First-principles data

α-cristobalite SiO$_2$(101) slab with 4.9 single Si–OH groups per square nanometer of surface, reaction Zn-O-H* + SiH(NMe2)3 → Zn-O-SiH(NMe2)2* + HNMe2 (next cycle's ligand exchange; following O-H* + ZnMe2 → O-ZnMe* + CH4 and then O-ZnMe* + H2O → O-Zn(OH)* + CH4; the grafted Zn is bonded to one O and one OH of the surface), 1.63 nm² surface cell by HSE06-D3(BJ)//r2SCAN+rVV10 with a ωB97M-V cluster correction (remark: r2SCAN+rVV10 missed its lab check on barriers; a higher saddle may lie on the way; the barrier may be largely the molecule's release from another site; the reference surface relaxed to a lower form) -> transition-state energy (relative to the separated reactants) -0.73 eV
vitreous Hf$_2$Si$_2$O$_5$N$_2$, reaction Si-O + NH3 → Si-NH2 + H-O of one molecule with one Si-O bond, at a 1.6 Å bond chosen as representative, where the Si under attack is bound to 2 O and 2 N and the departing O to 1 Si and 2 Hf, that O having back bonds at 94° and 154° to the bond by PBE0-D3(BJ) on r2SCAN+rVV10 geometries (remark: barely checked against measurements; a learned potential made the glass; other bonds change too; probably about 0.2 eV too low, to judge by coupled cluster on molecules; the search is unsure in glasses with a metal; the highest of 3 saddles; a higher saddle may lie on the way) -> transition-state energy (relative to the free gas and the empty glass) 2.26 eV
organosilicate glass (SiCOH) with CH2 as a quarter of its bridges (modelled as Si32C16O48H32), reaction Si-C + H2S → Si-SH + H-C of one molecule with one Si-C bond, at one 1.85 Å bond picked as typical, with the attacked Si bonded to 2 O and 2 C, and the leaving C to 2 H and 2 Si at angles of 110°, 110° and 111° to the bond by r2SCAN on r2SCAN+rVV10 geometries (remark: barely checked against measurements; the glass is a bond-switching model; probably about 0.2 eV too low, to judge by coupled cluster on molecules) -> transition-state energy (relative to the free gas and the empty glass) 2.49 eV, activation barrier (from the molecule's lowest state beside the bond) 2.79 eV
amorphous Si$_{46}$N$_{32}$C$_{26}$H$_{28}$ (SiCN:H, [H] = 21 at.%), reaction Si-N + H2 → Si-H + H-N of one molecule with one Si-N bond, one bond picked for low TS energy, r = 1.94 Å, attacked Si coordination: 2 N + 2 C, leaving N coordination: 3 Si (103°, 144° to the bond) by PBE0-D3(BJ) on r2SCAN+rVV10 geometries (remark: barely checked against measurements; the glass is a bond-switching model; this glass's gap and easiest reactions may be those of defects; probably about 0.2 eV too low, to judge by coupled cluster on molecules) -> transition-state energy (relative to the free gas and the empty glass) 0.99 eV, activation barrier (from the molecule's lowest state beside the bond) 0.69 eV